First-principles data

monoclinic K2Fe2AlGaH12 (space group C2), +3% biaxial strain in the (001) plane, other dimensions held by PET-OMAD-S+D3(BJ) (machine-learned potential) → strain energy per atom 5.561 meV/atom, direction-averaged in-plane stress σip (positive for tension) 2.827 GPa
Sr2CuO3 (space group Immm), +3% biaxial strain in the (100) plane, other dimensions held by SevenNet-0 (machine-learned potential) → strain energy per atom 19.91 meV/atom, direction-averaged in-plane stress σip (positive for tension) 6.598 GPa
trigonal In3AlP2Sb2 (space group P3m1), +1% biaxial strain in the (10-10) plane by LAK → strain energy per atom 1.501 meV/atom, direction-averaged in-plane stress σip (positive for tension) 0.958 GPa
rhombohedral Mg7S2Se2Te3 (space group R3m), -0.75% biaxial strain in the (11-20) plane by DFT-PBEsol → strain energy per atom 0.705 meV/atom, direction-averaged in-plane stress σip (positive for tension) -0.521 GPa